InGa$_3$Se$_4$ [Cm, no. 8], biaxially strained by -1.6% in the (100) plane | GLLB-SC | effective mass of electrons: 0.15 m0
Ba2ScTaO6 [P4/mmm], -3.6% biaxial strain in the (001) plane | PBE (remark: doubtful) | effective mass of electrons: 0.42 m0
SbSBr [Pnma], +2% biaxial strain in the (010) plane, other dimensions held | PBE+D3(BJ) (remark: doubtful: the k-points may have missed a band edge, or a crossing of bands) | effective mass of electrons: 0.40 m0
CuGaSSe [Cc, no. 9], biaxially strained by +1.2% in the (100) plane | RPBE | effective mass of electrons: 0.08 m0
hexagonal LiI, biaxially strained by -2.25% in the (0001) plane | PBE+D3 | effective mass of electrons: 0.34 m0
Mg3PbO4 [I4mm] | rev-vdW-DF2 | effective mass of electrons: 0.30 m0
MgCdZnO$_3$ [P3m1, no. 156] | PBE+D3(BJ) | effective mass of electrons: 0.21 m0
HfO$_2$, free-standing 2D crystal | PBEsol | effective mass of electrons: 1.45 m0
YIn$_2$AlO$_6$ [R3, no. 146], under uniaxial strain of -0.8% in the [0001] direction | PBEsol | effective mass of electrons: 0.31 m0
HfGeZr2S8 [P-42m] | PBE | effective mass of electrons: 0.37 m0
InGaSc$_2$N$_4$ [Pm, no. 6] | r²SCAN | effective mass of electrons: 0.21 m0
Y$_2$CdSe$_4$ [Fd$\bar{3}$m, no. 227] | RPBE | effective mass of electrons: 0.17 m0
GeZrO$_4$ [Pc, no. 7] | PBE+U | effective mass of electrons: 0.94 m0
InScO3 [R3] | PBEsol | effective mass of electrons: 0.41 m0
CaSrTi$_2$O$_6$ [Pmm2, no. 25] | PBEsol | effective mass of electrons: 0.64 m0
Ba$_3$S$_2$Se [P$\bar{6}$m2, no. 187] | SCAN | effective mass of electrons: 0.64 m0
anatase TiO$_2$ | PBEsol | effective mass of electrons: 0.56 m0; vs experimental value: electron mass 1 m_e (anatase, single crystal)
Pb$_2$ZrTiO$_6$ [Pmm2, no. 25] | PBE (remark: doubtful) | effective mass of electrons: 1.15 m0
BaPbHf2O6 [P4/mmm], -0.8% biaxial strain in the (001) plane | PBEsol | effective mass of electrons: 0.64 m0
HgBe$_3$S$_2$Se$_2$ [Pmm2, no. 25], biaxially strained by +2% in the (010) plane | LDA (VWN) | effective mass of electrons: 0.22 m0
Sr$_2$TiSnO$_6$ [P4/mmm, no. 123] | r²SCAN (remark: doubtful) | effective mass of electrons: 1.89 m0
H4SnN2F2 [C2/m] | r²SCAN+D3(BJ) | effective mass of electrons: 0.41 m0
ScAl$_3$N$_4$ [Cm, no. 8] | r²SCAN | effective mass of electrons: 0.33 m0
Pb$_2$ZrSnO$_6$ [R3m, no. 160], biaxially strained by -0.8% in the (0001) plane | PBE | effective mass of electrons: 0.34 m0